Computed values

KBeAs in P-6m2 by DFT-HSE06 → lowest optical phonon at the zone centre (negative if imaginary) 106.1 cm⁻¹
Sc2Ti4C3 in C2/m by DFT-r2SCAN → lowest optical phonon at the zone centre (negative if imaginary) 172.2 cm⁻¹
InGa3AlP5 in R3m by DFT-r2SCAN → lowest optical phonon at the zone centre (negative if imaginary) 50.28 cm⁻¹
BaAuIn3 in I4mm by PET-MAD-S 1.6 (machine-learned potential) → lowest optical phonon at the zone centre (negative if imaginary) 47.48 cm⁻¹
In2Au2Sn in P-3m1 by DFT-PBEsol → lowest optical phonon at the zone centre (negative if imaginary) 40.09 cm⁻¹
Mn2FeSi in F-43m by HSE03 (remark: not the ground state; doubtful) → lowest optical phonon at the zone centre (negative if imaginary) 161.2 cm⁻¹
SrLaSi2 in Pmc21 by MACE-MPA-0 (machine-learned potential) → lowest optical phonon at the zone centre (negative if imaginary) 82.63 cm⁻¹
BaPb3S4 in Cmmm, +1.6% uniaxial strain along [010], other dimensions held by DFT-PBEsol → lowest optical phonon at the zone centre (negative if imaginary) -69.18 cm⁻¹
InGaAsSb in I212121 by DFT-r2SCAN → lowest optical phonon at the zone centre (negative if imaginary) 53.80 cm⁻¹, mean lattice thermal conductivity at 300 K 12.07 W/(m K), mean lattice thermal conductivity at 300 K with a single isotope of each element 12.15 W/(m K)
KGaSi in P-6m2 by PET-MAD-S 1.6 (machine-learned potential) → lowest optical phonon at the zone centre (negative if imaginary) 107.6 cm⁻¹
Ge2BiInTe5 in Cm by DFT-r2SCAN → lowest optical phonon at the zone centre (negative if imaginary) -57.12 cm⁻¹
ScW2B4 in Immm by DFT-HSE06 → lowest optical phonon at the zone centre (negative if imaginary) 163.6 cm⁻¹